At the HSE level, the calcium–lithium complex (Ca_Ga–Liᵢ) in monoclinic Ga₂O₃ (charge +1, spin 1/2, on the Ga site with 6 O at a mean 2.00 Å, about C1 symmetry, nucleus: Ga with 6 O at 1.94 to 2.07 Å, 2.07 Å from the atom with the most spin) (remark: the isotropic part lacks core polarization) shows a ⁶⁹Ga isotropic hyperfine coupling of -43.6 MHz and an axial hyperfine coupling constant b of ⁶⁹Ga (with A∥ = a + 2b) of -0.49 MHz.
According to r2SCAN molecular dynamics, the recoil ejection of AlF from the surface of α-Al₂O₃(0001) (initially bare) modified by replacing O with 2 F, 7.3 nm⁻² (outward-normal kick to the whole AlF group incl. shared ligands, 2 Al-O, 3 Al-F and 1 F-Al bonds to the surface, Al 1.30 Å below the highest atom, 1.37 nm² cell, 0 K, one trajectory, 8.921 eV recoil) (remark: may be off, as the trajectory didn't conserve energy well) has a potential energy change ΔV at 119.73 fs along the trajectory of 5.49 eV and a potential energy change ΔV at 210.29 fs along the trajectory of 5.80 eV.
At the rev-vdW-DF2//r2SCAN+rVV10 level, the removal of one surface atom as Rh(g) on N-covered Rh(111) at a coverage of 16.1 N atoms/nm², starting from the clean surface (A = 0.75 nm² per surface cell) (remark: not checked against measurements; a rebuilt layer, which a real surface needn't reach; an upper bound; r2SCAN+rVV10's magnetism here may be an artefact) shows a removal energy at the easiest site found, with any ligands taken from the surface of 6.91 eV.
According to ωB97M-V/SMD//B3LYP-D4, the cleavage of the Sn–O bond of the tin silicate cluster model Sn(OH)₃-OSi(OH)₃ by HF₂⁻ in water (3 addl. explicit H2O, 1 M etchant, alt. path (not lowest found), ligand association at the metal first) (remark: this method missed its lab check; the metal has fewer neighbors than in many solids, so may react far more easily than its film; the metal may hold too few waters; ωB97M-V's barriers on metals are below measured ones; forms with a further bridge, which can be much lower, were left out) has a ΔG‡ at 25 °C (maximum rise in G from the reactants or any prior minimum) of 48.4 kJ mol⁻¹.
At the r2SCAN ΔSCF level, the magnesium–tin complex (Mg_Hf–Sn_Hf) in monoclinic HfO₂ (charge -2, atom: O with 2 Hf at 2.09 to 2.21 Å, 1 Sn at 2.12 Å and 1 Mg at 2.28 Å, 2.1 Å from the defect) (remark: such values missed their lab check) shows an O 1s core-level shift relative to the same site in the perfect crystal of -0.74 eV, an O 1s core-level shift with respect to the site-averaged pristine bulk value of -0.49 eV, an initial-state component of the oxygen 1s XPS chemical shift, referenced to the same crystallographic site in the defect-free host of -0.71 eV and a final-state contribution to the O 1s core-level shift relative to the same site in the perfect crystal of -0.03 eV.
According to r2SCAN+rVV10, a free-standing (110) film of 4 cation layers cut from non-polar orthorhombic (Pbcn) Hf0.5Zr0.5O2 (indexed on a 5.0 × 5.7 × 5.2 Å cell, Hf and Zr in alternate planes, with 3 H2O taken up on each face per 39 Å² cell) (remark: not checked against measurements; it may have no barrier to the lower form; some molecules are loosely bound and turn easily; sensitive to the arrangement of H; only metastable) has a vertical distance from cation layer 1 to cation layer 2, counted from the face where the vacuum level is higher of 3.729 Å, a vertical distance from cation layer 2 to cation layer 3, counted from the face where the vacuum level is higher of 3.742 Å and a vertical distance from cation layer 3 to cation layer 4, counted from the face where the vacuum level is higher of 3.729 Å.
According to rev-vdW-DF2, an ordered monolayer of the thiol C2H6S (R-SH → RS* + H*, R = ethyl, H* on a surface anion) on clean rutile TiO₂ (110) surface (2.61 molecules per square nanometre, with 1 in the computational cell) (remark: this kind of calculation missed its lab check; sensitive to the slab's thickness; such changes were mostly too negative; protons moved, so the layer isn't quite the equation's product) has a coating-induced work function change Δφ from the vacuum level shift under flat-band conditions of -1.45 eV.
At the r²SCAN level, an O atom (bonded to 1 In and 2 Ga; to 1 In and 3 Ga without the defect; 3.92 Å from the defect) at an O vacancy with one H 2.6 Å away (charge -1; as H on metal; the missing O was bonded to 2 In and 1 Ga; the metals nearest to the vacant site are In at 1.4 Å, In at 1.9 Å, Ga at 2.2 Å, In at 3.4 Å and In at 3.4 Å) in a-InGaO (In:Ga = 2:1) (remark: such values missed their lab check; a learned potential made the glass; metals trap two of the electrons, and in HSE06 such forms are almost never as stable as charge +1; the sign means little, as η is near 1) shows a NQCC C_Q for ¹⁷O of 3.19 MHz and a η (EFG) of 0.99.